Simulation summary

V2Cr2GaSe8 (space group Imm2), (110) surface, 5.0 Å film | r2SCAN | magnetization M: 0.7 μ_B/atom
Ti₃Co₂Cu intermetallic, film with its surfaces parallel to the (110) planes, with a thickness of about 8 Å | LDA | magnetization M: 0.0 μ_B/atom
NiTeO₄(110) (space group Imma, orthorhombic), 8.5 Å slab | PBEsol (remark: not the ground state; doubtful: the cell isn't fully relaxed) | magnetization M: 0.2 μ_B/atom
Li₃NdBi₂ intermetallic (space group P3̄m1, trigonal) | rMS-RPBEl | magnetization M: 0.5 μ_B/atom
PuOBr (plutonium(III) oxybromide) (space group P4/nmm, tetragonal), (100) surface plane, 8.1 Å slab | PBEsol | magnetization M: 1.7 μ_B/atom
Ni7Zn3 (space group C2/m), (010) surface, 3.6 Å film | PBEsol (remark: doubtful) | magnetization M: 0.2 μ_B/atom
UTi₂O₆ (uranium titanium oxide) (space group C2/m, monoclinic), (010) surface plane, 5.6 Å slab | EV93 | magnetization M: 0.2 μ_B/atom
PtPdNi2 (space group R3m) | HSE06 | magnetization M: 0.6 μ_B/atom
FePt₂Ni intermetallic (space group I4̄m2, tetragonal), (100) surface plane, 9.3 Å slab | MS-B86bl | magnetization M: 1.2 μ_B/atom
FePt₄Pd intermetallic (space group P4/mmm, tetragonal), (110) surface plane, 5.8 Å slab | PBEsol | magnetization M: 0.7 μ_B/atom
Mo₃MnGa₂C₂ (molybdenum manganese gallium carbide) (space group P3m1, trigonal), (112̄0) surface plane, 4.5 Å slab | PBEsol | magnetization M: 0.3 μ_B/atom
RuCu₆Ni₂ intermetallic (space group Immm, orthorhombic) | r2SCAN | magnetization M: 0.3 μ_B/atom